| crystal | space group | case | method | remark | theoretical E_gap [eV] | experiment |
|---|---|---|---|---|---|---|
| monoclinic Pd4CuAu | No. 12 | - | WC | - | 0.00 | - |
| moganite (silica) | - | -1.5% axial strain in the [100] direction | r2SCAN | - | 6.63 | unstrained SiO2 (phase not stated): band gap 9.0 eV (indirect) |
| rhombohedral Fe4NiGa2 | No. 166 | (0001) biaxial strain, ε = -1.5% | r2SCAN | - | 0.00 | - |
| monoclinic Sn2BiTeSe3 | No. 5 | - | HSE06 | - | 0.00 | - |
| PdAu6In2 | C2/m | - | PBEsol | - | 0.00 | - |
| tetragonal NbWFe2Co8 | No. 115 | - | r2SCAN | - | 0.00 | - |
| orthorhombic thiophosphoryl fluoride | No. 31 | at 6 GPa | LDA | - | 4.36 | - |
| monoclinic BaSrGa2F10 | No. 5 | - | HSE06 | - | 8.23 | - |
| orthorhombic Ba2ZnO3 | No. 71 | -1% axial strain in the [100] direction | GW (G₀W₀@HSE06) | - | 2.37 | - |
| monoclinic ZrTiTe4 | No. 10 | (100) biaxial strain, ε = +2.4% | rev-vdW-DF2 | - | 0.00 | - |
| tetragonal Ca2Sc2O5 | No. 123 | - | MN12-SX | - | 3.63 | - |
| tetragonal CoPt4Ni3 | No. 139 | at 4.5 GPa | PBEsol+DMFT | - | 0.00 | - |
| V8Ga4BC3 | R3m | +0.8% biaxial strain in the (0001) plane | r2SCAN | - | 0.00 | - |
| orthorhombic Nb2PtPd3 | No. 25 | (100) biaxial strain, ε = -1.5% | r2SCAN-L | - | 0.00 | - |
| cubic Nd3FeSn | No. 221 | - | r2SCAN | doubtful | 0.00 | - |
| orthorhombic BaCuSO | No. 47 | - | HSE06 | - | 0.00 | - |